1. PbSi9 (I-4): GLLB-SC electron effective mass m* 0.27 m_e
2. Ge2TiZrO6 (P4/mmm): r2SCAN+rVV10 electron effective mass m* 0.30 m_e
3. Y2InGaO6 (P-3m1): PBEsol electron effective mass m* 0.23 m_e
4. Cd3Hg3Be5ZnS12 (P31m), -4.5% biaxial strain in the (0001) plane, other dimensions held: PBE electron effective mass m* 0.17 m_e
5. Mg3Zn2O5 (R-3m), at 8 GPa: PBE electron effective mass m* 0.33 m_e
6. HfZrO4 (HZO) (P-4m2): PBE electron effective mass m* 0.88 m_e
7. brookite titanium dioxide (Pbca), -1.5% uniaxial strain along [010]: PBE electron effective mass m* 1.50 m_e [experiment: unstrained TiO2 (anatase, I41/amd): electron mass 1 m_e (single crystal)]
8. GeSi2O6 (C222), +1.2% biaxial strain in the (100) plane: r2SCAN electron effective mass m* 0.53 m_e
9. Zr3TiO6S2 (Pm): rSCAN (remark: doubtful) electron effective mass m* 2.88 m_e
10. CaZnO2 (I41/amd): optB88-vdW electron effective mass m* 0.33 m_e
11. SnSiO4 (Cmmm): AM05 electron effective mass m* 0.26 m_e
12. NaTaSO2 (P4/mmm): WC electron effective mass m* 0.27 m_e